Computed values

Compound & Symmetry & System & Method & Result & expt. \\
\hline
monoclinic Pb3Sn3S4Se2 & C2/m & - & DFT-PBEsol & cell length a 18.17 Å; length of lattice vector b 4.162 Å; length of lattice vector c 8.333 Å; theoretical density 6.846 g cm⁻³; avg. NN distance rNN 2.902 Å; lattice parameter β (conventional cell) 103.4 deg & - \\
tetragonal W6PtRh & P4/mmm & - & DFT (r2SCAN) & cell length a 3.962 Å; length of lattice vector c 7.922 Å; theoretical density 18.71 g cm⁻³; avg. NN distance rNN 2.794 Å; minimum first-shell coordination distance d_min of W 2.792 Å; longest W–X distance (X = first-shell neighbor) 2.811 Å & - \\
Co2Pt4AuCu & P4mm & -1.5% biaxial strain in the (110) plane & DFT-PBEsol & cell length a 2.722 Å; length of lattice vector c 14.74 Å; theoretical density 17.64 g cm⁻³; avg. NN distance rNN 2.581 Å; minimum first-shell coordination distance d_min of Au 2.722 Å; longest Au–X distance (X = first-shell neighbor) 2.892 Å & - \\
r-BN & R3m & at 6 GPa & r2SCAN+rVV10 & cell length a 2.488 Å; length of lattice vector c 8.885 Å; theoretical density 2.595 g cm⁻³; avg. NN distance rNN 1.437 Å; minimum first-shell coordination distance d_min of B 1.437 Å; longest B–X distance (X = first-shell neighbor) 1.437 Å & BN (r-BN, R3m) at ambient pressure: a = 2.504, c = 10 Å (298 K, X-ray structural analysis); BN (rhombohedral, R3m) at ambient pressure: density 2.25 g/cm³ \\